DFT results

Ba2As (space group I4/mmm, No. 139) by HSEsol => calculated band gap 0.0 eV
Ca4AgAu3Pb8 (space group I-42m) by PET-OMat-S (machine-learned potential) (remark: doubtful: it relaxed to a cell whose proportions differ from the given one's by over 8%) => shear modulus (Hill average) 11.50 GPa, Young's modulus (Hill average) 31.47 GPa, highest zone-centre vibration of the computed cell 162.2 cm⁻¹, energy of mixing from CaAgPb2 and CaAuPb2 in the P4/nmm structure 0.051 meV/atom, Poisson's ratio (Hill average) 0.368, longitudinal speed of sound in a polycrystal 2.401 km/s